atomic N adsorbed on α-quartz SiO2(0001) with 9.7 F per nm², coverage 0.70 per nm² / r2SCAN+rVV10 (remark: at best metastable, as a reacted form is lower in r2SCAN+rVV10) / minimum nonbonded N(ads)···Si(surf) distance 3.46 angstrom
baddeleyite-type HfO₂, complex formed by a Mg atom occupying a Hf lattice site and an O-site vacancy, on the O site with 4 Hf neighbours at a mean 2.20 Å, net spin 1 μB at charge -1 and 0 μB at charge -2, in a metastable form at charge -1 / HISS (remark: such values missed their lab check) / reorganization energy in charge state -1, from the optimized geometry of charge state -2 1.07 eV / mean number of phonons emitted (Huang–Rhys factor) on relaxing in charge state -1 from the charge -2 geometry 32 / ħω_eff, charge state q = -1, along the -1/-2 configuration coordinate 28 meV / reorganization energy in charge state -2, from the optimized geometry of charge state -1 1.06 eV / mean number of phonons emitted (Huang–Rhys factor) on relaxing in charge state -2 from the charge -1 geometry 31 / ħω_eff, charge state q = -2, along the -1/-2 configuration coordinate 28 meV